According to PBEsol+D3, AsBr₄Li [C2/m, #12] has a formation energy of -1.17 eV per atom.
According to SevenNet-l3i5 (machine-learned potential), KLaNb2O6 [P4/mmm] has a formation energy of -2.67 eV per atom.
At the PBEsol level, ordered InGa₀.₅Al₀.₅S₃ [Cm, #8] shows a formation energy of -0.69 eV per atom.
According to r²SCAN, MoN₂Ti [P4/mmm, #123] has a formation energy of -1.05 eV per atom.
At the PET-OMAD-S (machine-learned potential) level, AgPb₄S₄Se₄ [R3m, #160] shows a formation energy of -0.06 eV per atom.
At the r²SCAN level, Al₂MnNi₃ [P4/mmm, #123] (remark: doubtful: it includes the strain energy of another functional's geometry) shows a formation energy of -0.55 eV per atom.
According to PBEsol, SrMgFeH6 [F-43m] has a formation energy of -0.42 eV per atom.
According to MACE-MPA-0 (machine-learned potential), PPbSY [P4/mmm, #123] has a formation energy of -1.01 eV per atom.